DFT results

Formula & Symmetry & Case & Theory & Remark & Result \\
\hline
Mo$_4$S$_3$Se$_4$Te & Pm, monoclinic & uniaxially strained by -0.5% along [010] & PBE+D3(BJ) & - & maximum first-shell Se–neighbour separation r$_{max}$ 2.537 Å; average transverse strain 0.093 % \\
Co$_3$Rb$_2$S$_4$ & Fmmm, orthorhombic & - & SevenNet-0 (machine-learned potential) & - & cell volume per atom 21 Å³ per atom \\
Ti2TaNi2PdGe3 & Amm2 & +1.5% biaxial strain in the (001) plane, other dimensions held & vdW-DF & doubtful: the average over energy may be far from the value at the Fermi level itself, and can even change the other way & near-Fermi-level density of states (DOS, window half-width ≈ 0.2 eV) 0.621 states/eV per atom \\
ZrSeTe & - & sheet, on the lattice of TiSeTe & HSE06 & - & calculated band gap E$_g$ 0.0 eV \\
Sn$_3$Si$_5$ & C2/c, monoclinic & uniaxially strained by -1.2% along [100] & PBE & - & lattice parameter a 8.262 Å; b lattice parameter 11.83 Å; lattice parameter c 9.327 Å; crystallographic density D$_x$ 4.033 g/cm³; mean NN distance 2.453 Å; shortest Si nearest-neighbour distance 2.353 Å \\
Hf$_3$Zr$_3$N$_8$ & Imm2, orthorhombic & - & PBE & - & E$_f$ -1.5 eV per atom \\
CuLaSbCl & R3m, rhombohedral & - & PET-MAD-S 1.6 (machine-learned potential) & - & softest optical mode frequency at q = 0 (negative if unstable) 33.72 cm^-1 \\
YTaO4 & I-4m2 & - & PBEsol & - & softest optical mode frequency at q = 0 (negative if unstable) 10.59 cm^-1; relative permittivity ε$_r$ (electronic contribution, averaged over directions) 4.507; direction-averaged n(0) 2.123; optical birefringence (extraordinary minus ordinary) -0.115 \\
Bi$_2$K & Fd$\bar{3}$m, cubic & - & r2SCAN & - & cell volume per atom 36 Å³ per atom \\
NbRuN$_2$ & P3m1, trigonal & under 9 GPa & PBEsol & - & near-Fermi-level density of states (DOS, window half-width ≈ 0.2 eV) 0.377 states/eV per atom; mean Fermi speed 5.390 10⁵ m/s \\
Zn$_3$HgS$_3$Se & P3m1, trigonal & - & optB88-vdW & - & softest optical mode frequency at q = 0 (negative if unstable) 27.58 cm^-1 \\
BiOF & Pbcm, orthorhombic & - & LDA & - & E$_f$ -1.9 eV per atom \\
AlInP$_2$ & P$\bar{4}$m2, tetragonal & uniaxially strained by +0.5% along [001] & revPBE+D3(BJ) & - & E(ε) − E(0) 0.109 meV/atom; uniaxial stress (tension positive) 0.356 GPa \\
α-AlNaO$_2$ & - & uniaxially strained by -1% along [1$\bar{1}$00] & PBEsol & - & E(ε) − E(0) 0.906 meV/atom; uniaxial stress (tension positive) -3.090 GPa \\
HfZr4CN4 & R-3m & +1.5% uniaxial strain along [0001] & LDA & - & cell volume per atom 12 Å³ per atom \\
VNb$_3$Ti$_2$N$_6$ & P3m1, trigonal & +3% isotropic strain within the (0001) plane & PBEsol & - & out-of-plane strain ε$_⊥$ for the (0001) orientation -3.067 % \\